Computed values

crystal & space group & method & remark & result & experimental value \\
\hline
orthorhombic CoPt$_5$ & Amm2, No. 38 & PET-OMat-S (machine-learned potential) & - & bulk modulus 225 GPa & - \\
rock-salt LaS & Fm-3m, No. 225 & r2SCAN & - & density 5.560 g/cm³; mean distance to the nearest neighbour 2.945 Å; lattice constant a 5.889 Å; mean distance from the La site to its 6 nearest neighbours 2.945 Å & density = 5.61 g/cm³ (x-ray), a = 5.85 Å \\
tetragonal Ag$_3$PO$_4$ & I-42m, No. 121 & AM05 & doubtful: the gap is so narrow that the bands may be crossed or inverted & computed band gap 0.1 eV & - \\
trigonal ordered Sn$_{0.5}$Ge$_{0.5}$Pb$_2$ & P3m1, No. 156 & PET-OMAD-S (machine-learned potential) & - & bulk modulus 32 GPa & - \\